Computed values

| compound | system | functional | remark | ¹⁷O quadrupolar coupling constant C_Q [MHz] |
|---|---|---|---|---|
| low-density amorphous structure of InGaZnO$_{4}$ at 5.53 grams per cubic centimetre | O atom (bonded to 1 In, 1 Ga and 2 Zn; 3.76 Å from the defect) at an O vacancy (charge 0; the missing O was bonded to 1 Ga and 2 Zn; nearest metals Ga at 1.4 Å, Zn at 1.8 Å, Ga at 2.9 Å, Zn at 3.1 Å and Ga at 3.8 Å) | LAK on r2SCAN geometries | such values missed their lab check; a learned potential made the glass | 2.00 |